1. MgZn2SeTe2 (P3m1, no. 156), neutral Zn-on-Te antisite defect (next to 3 Mg and 1 Zn), 24-atom simulation cell, with respect to the elemental phases: PBEsol defect formation enthalpy ΔHf 3.44 eV
2. NaSrCuF6 (P312, no. 149), neutral interstitial Sr, 27-atom simulation cell, with respect to the elemental phases: r2SCAN+rVV10 defect formation enthalpy ΔHf -8.25 eV
3. Ag5Al7 (Pm, no. 6), neutral Ag vacancy (site 2 of 5), Al-rich environment, 24 atoms per supercell: r2SCAN defect formation enthalpy ΔHf 0.61 eV
4. W3MoSe5Te3 (P1), neutral Se-on-Te antisite (next to 3 W), 24-atom cell, from the pure elements: r2SCAN+rVV10 defect formation enthalpy ΔHf -0.80 eV